Calculated properties

| crystal | symmetry | case | method | remark | result |
|---|---|---|---|---|---|
| NaLi$_2$F$_3$ | No. 10 | - | LAK | doubtful: it includes the strain energy of another functional's geometry | formation energy -3.2 eV per atom |
| Pb3SnTi2O9 | Pmm2 | +2.4% biaxial strain in the (010) plane | PET-OMat-S (machine-learned potential) | - | volume 15 Å³ per atom |